Calculated properties

DFT-r2SCAN gives Zr2Ir4P3 (P-62m) a first-neighbor distance r(Ir–P) of 2.20 Å and a first-neighbor distance r(Zr–P) of 2.53 Å. r²SCAN+rVV10 gives CuSe$_{3}$I (R$\bar{3}$m) a bandgap pressure coefficient α$_{P}$ of -3.7 meV/GPa, a computed dE_g/d ln V of 0.08 eV, a computed V(∂E$_{g}$^dir/∂V) of -0.26 eV and a K of 22.7 GPa. DFT-r2SCAN gives Ca$_{2}$Pd$_{17}$ (R$\bar{3}$m) an average QTAIM atomic volume of Ca of 13.7 Å3 and an average QTAIM atomic volume of Pd of 17.2 Å3. r²SCAN + spin-orbit coupling gives cubic indium zinc sulfide a spin-orbit-induced spin splitting in the valence band of 0.00 meV, a valence-band spin-splitting coefficient α of 0.00 eV Å, a CB spin splitting of 0.00 meV and a conduction-band spin-splitting coefficient α of 0.00 eV Å. r²SCAN+rVV10 predicts that Janus SnSeS (P3m1) has a modulus of elasticity in shear of 21.1 GPa, a Young's modulus of 52.5 GPa, a lateral contraction ratio ν of 0.24, a mass density of 5.15 g cm⁻³, a K of 25.1 GPa and a universal elastic anisotropy index of 4.5. r²SCAN+rVV10 predicts that La$_{4}$GeSb$_{2}$Te (P2/m) has a modulus of elasticity in shear of 32.9 GPa, a Young's modulus of 82.9 GPa, a lateral contraction ratio ν of 0.26, a mass density of 6.18 g cm⁻³, a K of 58.0 GPa and a universal elastic anisotropy index of 1.6. r²SCAN+rVV10 shifted to the HSE06 gap gives Cs2Mn3S4 (C222) a long-wavelength index of refraction of 2.15, an ion-clamped dielectric constant of 4.61, an index of refraction n for 589 nm light of 2.24, a Δn (long-wavelength limit) of 0.110, a birefringence (λ = 589 nm) of 0.141 and a ν$_{d}$ of 15. DFT-r2SCAN gives BaNi$_{6}$B$_{4}$ (P$\bar{3}$m1) an electron occupation of the 5p subshell per barium atom of 6.0, a barium 5p band centre (filled states only, Fermi level at zero) of -12.99 eV, an electron occupation of the 3d subshell per nickel atom of 8.8, a nickel 3d band centre (filled states only, Fermi level at zero) of -1.87 eV, an electron occupation of the 2p subshell per boron atom of 2.9 and a boron 2p band centre (filled states only, Fermi level at zero) of -4.09 eV.